DFT results

We ran hybrid DFT (HSE06) on P hopping along Si²⁺-O-Si⁴⁺ at a Si(110)/SiO2 interface, model A (across 32: Si-O-Si 157°) and found that its energy barrier for the hop is 1.20 eV.

When oxygen on Al(111), after 30 L of O2 at 450 K is calculated with kinetic Monte Carlo on r2SCAN (VASP), the oxygen coverage is 0.58 ML.